Computed values

PW91 run on CuO₆Sn₅ (P4mm), Ga dopant on a Sn site (Ga_Sn) (site 3 of 5), with 20% gallium finished: average DOS within approximately ±0.4 eV of the Fermi level = 0.128 states/eV per atom
DFT-PBEsol run on B11 AgZr (P4/nmm), neutral missing Ag atom (V_Ag), supercell of 32 atoms finished: average DOS within approximately ±0.4 eV of the Fermi level = 0.575 states/eV per atom
AM05 run on Ag (R-3m), Au substituting for Ag (site 1 of 2), 3.7% Au finished: average DOS within approximately ±0.4 eV of the Fermi level = 0.264 states/eV per atom
DFT (LDA) run on titanium (Cmcm) finished: average DOS within approximately ±0.4 eV of the Fermi level = 1.283 states/eV per atom